DFT results

B₆MgV₂(101̄2) slab in R3̄m, #166; DFT-r2SCAN; surface energy 2.94 J/m2
BaLa₃LuO₁₃Si₃(111̄) slab in P2₁, #4; DFT-r2SCAN; surface energy 1.14 J/m2
AlCoCu₂O₄(112̄0) slab in P3̄m1, #164, no spin; DFT-r2SCAN; surface energy 1.65 J/m2
NaIrSe2 in P63/mmc, (0001) surface; r2SCAN+rVV10; surface energy 0.65 J/m2
Si₁₀Ta₂W₃(101) slab in C2/m, #12; DFT-r2SCAN; surface energy 2.33 J/m2
PdPt2Te3 in P63/mmc, (20-21) surface; r2SCAN+rVV10; surface energy 0.66 J/m2
Au₃CuSi₂Te₈Zn₂(101) slab in P4̄, #81; DFT-r2SCAN; surface energy 0.22 J/m2
Be₂GeN₄Si(114) slab in P4̄m2, #115; DFT-r2SCAN; surface energy 2.46 J/m2
Ge₂H₄Rb₅(010) slab in P1̄, #2; DFT-r2SCAN; surface energy 0.12 J/m2
IrNb₆Si(100) slab in P4̄m2, #115; DFT-r2SCAN; surface energy 2.50 J/m2
GeTe₂Tl(130) slab in Pbam, #55; r2SCAN+rVV10; surface energy 0.27 J/m2
Al₃Co₂Mn₅V₂(001) slab in I4̄m2, #119; DFT-r2SCAN; surface energy 2.11 J/m2
GeMoRu(331) slab in F4̄3m, #216; DFT-r2SCAN; surface energy 2.33 J/m2
ordered Ga₀.₅Al₁.₅O₃(101̄4) slab in R3̄, #148; DFT-r2SCAN; surface energy 1.82 J/m2
Cs2InSbCl6 in Fm-3m, (100) surface; r2SCAN+rVV10; surface energy 0.17 J/m2
Ge₄Se₃(213̄0) slab in P3̄1m, #162; DFT-r2SCAN; surface energy 0.45 J/m2
BaPd₃Sb₄(110) slab in Cmcm, #63; DFT-r2SCAN; surface energy 0.51 J/m2
B₈CaCrNa₃P₁₆Re₃(112̄0) slab in R3m, #160, no spin; DFT-r2SCAN; surface energy 1.68 J/m2
Fe₄SiTe₂Ti₃(0001) slab in P3m1, #156, no spin; r2SCAN+rVV10 (remark: may be polar); surface energy 1.75 J/m2
Os5Al3 in P4/mmm, (102) surface; DFT-r2SCAN; surface energy 2.57 J/m2
NiAs-type MgPo in P63/mmc, (20-23) surface; r2SCAN+rVV10; surface energy 0.45 J/m2
NbSc(310) slab in Pm3̄m, #221; DFT-r2SCAN (remark: perhaps lowered by a distortion); surface energy 1.58 J/m2
ZrTiN2 in R-3m, (10-14) surface; DFT-PBEsol; surface energy 1.53 J/m2
Mg4Al11Ge4BN20 in P1, (10-1) surface; DFT-r2SCAN; surface energy 1.89 J/m2